Computed values

r²SCAN run on tungsten dinitride (P-6m2), interstitial H atom finished: volume occupied by a single inserted H atom = 7.5 Å3, change in total magnetization of the cell upon insertion of one H atom = 0.86 μB
r2SCAN+U run on CeNdAl2O6 (R32), interstitial H (remark: 4f moments left out) finished: volume occupied by a single inserted H atom = 4.9 Å3, change in total magnetization of the cell upon insertion of one H atom = 0.46 μB
r²SCAN run on Sc4Ti9C11 (C2/m), interstitial H finished: volume occupied by a single inserted H atom = -1.1 Å3
r²SCAN run on beryllium tungsten molybdenum nitride Be2WMoN4 (Pmn2_1), interstitial H atom finished: volume occupied by a single inserted H atom = 3.3 Å3, change in total magnetization of the cell upon insertion of one H atom = 0.00 μB
r²SCAN run on MgHfZr2N4 (P4/mmm), interstitial H finished: volume occupied by a single inserted H atom = 3.2 Å3
r²SCAN run on GdMgAlO4 (Pnma), interstitial H finished: volume occupied by a single inserted H atom = 2.7 Å3, change in total magnetization of the cell upon insertion of one H atom = 0.21 μB
r²SCAN run on calcite-type indium borate, interstitial H atom finished: volume occupied by a single inserted H atom = 11.8 Å3, change in total magnetization of the cell upon insertion of one H atom = 0.00 μB
r2SCAN+rVV10 run on lithium zinc tin telluride Li2ZnSnTe4 (I-4), interstitial H atom finished: volume occupied by a single inserted H atom = 4.1 Å3, change in total magnetization of the cell upon insertion of one H atom = 0.00 μB